DFT results

SevenNet-0 (machine-learned potential) gives TaW4MoAs6 (space group P3m1, trigonal) (uniaxially strained by -1.6% along [0001]) a volume of 18.1 Å³/atom. HSE predicts that TaFeNi2 (space group P4/mmm, tetragonal) (remark: doubtful: the cell isn't fully relaxed) has a volume of 12.4 Å³/atom. PET-OMat-S (machine-learned potential) predicts that Heusler Co2MnGa (space group Fm-3m) has a volume of 11.5 Å³/atom. MACE-MPA-0 (machine-learned potential) gives Mg4CuS5 (space group Immm, orthorhombic) a volume of 17.4 Å³/atom.